DFT results

HSE predicts that Ca on Al's site next to N on O's site in alpha-Al2O3 (R-3c) (charge +1, spin 1/2, about C1 symmetry, nucleus: N with 1 O at 1.42 Å, 2 Al at 1.88 to 1.90 Å and 1 Ca at 2.40 Å, part of the defect and with the most spin) (remark: this charge is never the stable one) has a net p spin on the atom (in its PAW sphere) of 0.431 electrons.
HSE predicts that substitutional S on the O site in MgO (charge +1, spin 1/2, about D2h symmetry, nucleus: O with 6 Mg at 2.11 to 2.18 Å, 2.92 Å from the atom with the most spin, mean of 2 alike) has a net p spin on the atom (in its PAW sphere) of 0.120 electrons.
HSE gives the Cu-Lu pair (Cu_{i}–Lu_{Hf}) in baddeleyite-type HfO2 (charge +1, spin 1/2, about C1 symmetry, nucleus: O with 1 Cu at 1.91 Å and 3 Hf at 2.13 to 2.19 Å, 1.91 Å from the atom with the most spin) a net p spin on the atom (in its PAW sphere) of 0.078 electrons.
HSE gives the Ge-Ge pair (Ge_{Al}–Ge_{Al}) in AlN (charge +1, spin 1/2, about Cs symmetry, nucleus: N with 3 Al at 1.90 to 1.91 Å and 1 Ge at 1.94 Å, 1.94 Å from the atom with the most spin, mean of 2 alike) (remark: this charge is never the stable one) a net p spin on the atom (in its PAW sphere) of 0.036 electrons.
HSE gives the Si-C pair (Si_{Zr}–C_{O}) in monoclinic ZrO2 (P2_1/c, no. 14) (charge +1, spin 1/2, on the O site with 4 Zr at a mean 2.21 Å, about C1 symmetry, nucleus: O with 1 Si at 1.65 Å and 2 Zr at 2.13 to 2.20 Å, 2.68 Å from the atom with the most spin) (remark: this charge is never the stable one) a net p spin on the atom (in its PAW sphere) of 0.006 electrons.
HSE gives the vacancy-Ga pair (V_{O}–Ga_{Ti}) in rutile (TiO2) (charge 0, spin 1/2, about C1 symmetry, nucleus: O with 3 Ti at 1.85 to 2.02 Å, 2.02 Å from the atom with the most spin) (remark: the defect's images may have set the spin's place) a net p spin on the atom (in its PAW sphere) of -0.010 electrons.
HSE predicts that substitutional Sc on the La site in A-type La2O3 (charge +1, spin 1/2, about Cs symmetry, nucleus: O with 5 La at 2.74 to 2.80 Å and 6 O at 3.00 to 3.13 Å, with the most spin) has a net p spin on the atom (in its PAW sphere) of 0.678 electrons.
HSE gives the N-Sc pair (N_{i}–Sc_{Ga}) in GaN (charge +2, spin 1/2, about Cs symmetry, nucleus: N with 1 N at 1.18 Å, 1 Ga at 2.04 Å and 1 Sc at 2.37 Å, part of the defect and with the most spin, mean of 2 alike) a net p spin on the atom (in its PAW sphere) of 0.246 electrons.
HSE gives Pd on Ga's site in β-Ga2O3 (C2/m) (charge 0, spin 1/2, on the Ga site with 6 O at a mean 2.00 Å, about C1 symmetry, nucleus: O with 2 Ga at 1.83 to 1.84 Å and 1 Pd at 2.00 Å, 2.0 Å from the atom with the most spin) a net p spin on the atom (in its PAW sphere) of 0.004 electrons.
HSE gives Mg on Si's site next to S on O's site in α-quartz SiO2 (P3221) (charge +1, spin 1/2, about C1 symmetry, nucleus: O with 2 Si at 1.62 Å, 2.95 Å from the atom with the most spin) (remark: this charge is never the stable one) a net p spin on the atom (in its PAW sphere) of 0.011 electrons.